At the a dielectric-dependent hybrid + SOC level, the β-Ga$_{1.75}$Al$_{0.25}$O$_3$/β-AlGaO$_3$ heterojunction, ($\bar{2}$01) orientation, at the in-plane lattice constant of β-Al$_{0.5}$Ga$_{1.5}$O$_3$ shows a conduction band offset E$_c$(β-AlGaO3) − E$_c$(β-Ga1.75Al0.25O3) of 0.666 eV, a computed E$_g$(β-Ga1.75Al0.25O3) of 5.36 eV and a computed E$_g$(β-AlGaO$_3$) of 6.23 eV.